Compound  Symmetry  Theory  Theoretical Eg sampled on the k-grid (possibly larger than the full-zone gap, set to 0 when less than 0.1 eV) [eV]
MnMgRbF6  Imma  PBE+U  1.98
TiCo2O5  Cmcm  PBE+U  1.10